DFT results

amorphous In-Ga-Zn oxide (In:Ga:Zn = 1:1:2), O atom (neighbours Ga at 1.87 Å (which has 4 O), Zn at 1.96 Å (4 O), Zn at 1.99 Å (4 O), Zn at 2.12 Å (4 O); 3.94 Å from the defect) at an O vacancy (charge +2; the missing O was bonded to 2 In and 2 Zn; nearest metals In at 2.0 Å, Zn at 2.4 Å, In at 2.5 Å, Zn at 3.2 Å and Zn at 3.3 Å); r2SCAN meta-GGA (remark: such values missed their lab check; a learned potential made the glass; includes a lasting rearrangement of the glass); ¹⁷O quadrupolar coupling constant C_Q: -2.83 MHz; ηQ: 0.61